DFT results

GGA-PBEsol run on SSe₂Te₂Zn₅ in Cm, no. 8 finished: shear modulus (Hill average) = 27.53 GPa, Young's modulus (Hill average) = 71.67 GPa, Poisson's ratio (Hill average) = 0.301, longitudinal speed of sound in a polycrystal = 4.237 km/s, transverse speed of sound in a polycrystal = 2.259 km/s
HSE run on Sc6RhAs2 in P-62m, (10-10) surface, 19.0 Å film finished: calculated band gap = 0.00 eV
LDA run on AlNZr₃ in Cmcm, no. 63, Pb on the Zr site (14-fold site), 16.7% Pb-doped finished: density of states within about 0.4 eV of the Fermi level = 0.610 states/eV per atom
HSE run on AlGa₄InSb₆ in Pm, no. 6, neutral Ga vacancy (site 3 of 4), calculated in a cell of 24 atoms finished: calculated widest gap near the Fermi level = 0.564 eV, calculated gap between filled and empty levels = 0.000 eV
LDA run on RhTa₂V₃ in P6₃/mmc, no. 194, Ti on the Ta site, substituted fraction x = 1/12 finished: density of states within about 0.4 eV of the Fermi level = 0.987 states/eV per atom
r²SCAN run on In4SbSe3 in I4/mmm, neutral Se vacancy (site 1 of 2), 32-atom cell finished: density of states within about 0.4 eV of the Fermi level = 0.288 states/eV per atom
HSE run on Hf3C2N in P-3m1, (10-10) surface, 5.6 Å film (remark: doubtful: it includes the strain energy of another functional's geometry) finished: surface energy = 4.19 J/m²
HSE run on La₇Mg in Fm3̄m, no. 225, neutral La vacancy (next to 12 La), calculated in a cell of 32 atoms finished: density of states within about 0.4 eV of the Fermi level = 1.067 states/eV per atom